{"compound": "Mo2GaC", "space_group": "R3m, rhombohedral", "system": "(11-20) surface, 4.5 Å film", "method": "HSE", "mean density of states in a window of roughly ±0.2 eV centred on EF [states/eV per atom]": 0.328}
{"compound": "GdRu2B2", "space_group": "Fddd, orthorhombic", "system": "(0 1 0) surface, 4.4 Å film", "method": "PBEsol+SOC", "mean density of states in a window of roughly ±0.2 eV centred on EF [states/eV per atom]": 0.768, "highest spin magnetic moment among all atomic sites [μ_B]": 6.737, "magnitude of the largest atomic orbital magnetic moment [μ_B]": 0.073}
{"compound": "MgY2Sc", "space_group": "P4mm, tetragonal", "system": "(1 1 0) surface, 14.9 Å film", "method": "HSE", "mean density of states in a window of roughly ±0.2 eV centred on EF [states/eV per atom]": 1.108}
{"compound": "IrRhZnAl", "space_group": "F-43m, cubic", "system": "(1 1 0) surface, 4.2 Å film", "method": "HSE", "mean density of states in a window of roughly ±0.2 eV centred on EF [states/eV per atom]": 0.381}
{"compound": "Yb3Co", "space_group": "Pnma", "system": "(100) surface, 7.1 Å film", "method": "r²SCAN+rVV10", "mean density of states in a window of roughly ±0.2 eV centred on EF [states/eV per atom]": 8.061}
{"compound": "La2Zn3Al6", "space_group": "P-62m, hexagonal", "system": "(10-10) surface, 6.7 Å film", "method": "r²SCAN+SOC", "mean density of states in a window of roughly ±0.2 eV centred on EF [states/eV per atom]": 0.601}
{"compound": "Hf2RuRh", "space_group": "P4/mmm, tetragonal", "system": "(1 1 0) surface, 4.5 Å film", "method": "GGA-PBEsol", "mean density of states in a window of roughly ±0.2 eV centred on EF [states/eV per atom]": 0.711}
{"compound": "Ta2CSeTe", "space_group": "P3m1", "system": "sheet, 1 layer", "method": "rev-vdW-DF2", "mean density of states in a window of roughly ±0.2 eV centred on EF [states/eV per atom]": 0.190}
{"compound": "LaCoNiAs2", "space_group": "I-4m2", "method": "HSE", "mean density of states in a window of roughly ±0.2 eV centred on EF [states/eV per atom]": 0.362, "spin polarization ratio near the Fermi energy [%]": -9.05, "highest spin magnetic moment among all atomic sites [μ_B]": 1.773}
{"compound": "Hf2CSi", "space_group": "P63/mmc, hexagonal", "system": "(11-20) surface, 4.9 Å film", "method": "HSE", "mean density of states in a window of roughly ±0.2 eV centred on EF [states/eV per atom]": 0.498}
{"compound": "Hf2CrRh", "space_group": "P4/mmm", "system": "(110) surface, 4.5 Å film", "method": "GGA-PBEsol", "mean density of states in a window of roughly ±0.2 eV centred on EF [states/eV per atom]": 1.013, "spin polarization ratio near the Fermi energy [%]": -21.72, "highest spin magnetic moment among all atomic sites [μ_B]": 2.051}
{"compound": "HfNb2Si2", "space_group": "P4/mbm", "system": "(101) surface, 10.8 Å film", "method": "SG4", "mean density of states in a window of roughly ±0.2 eV centred on EF [states/eV per atom]": 0.571}
{"compound": "ScPd5Zn4", "space_group": "P4/mmm", "system": "(101) surface, 9.3 Å film", "method": "r²SCAN+SOC", "remark": "doubtful", "mean density of states in a window of roughly ±0.2 eV centred on EF [states/eV per atom]": 0.349}
{"compound": "Rh2CoSe6", "space_group": "C2/m, monoclinic", "system": "(1 0 0) surface, 9.1 Å film", "method": "r²SCAN", "mean density of states in a window of roughly ±0.2 eV centred on EF [states/eV per atom]": 0.637}
{"compound": "Nb2Ru", "system": "(001) film, about 10 Å thick", "method": "r²SCAN", "mean density of states in a window of roughly ±0.2 eV centred on EF [states/eV per atom]": 1.490}
{"compound": "ZrTiC2", "space_group": "R-3m, rhombohedral", "system": "(11-20) surface, 8.0 Å film", "method": "GGA-PBEsol", "mean density of states in a window of roughly ±0.2 eV centred on EF [states/eV per atom]": 0.424}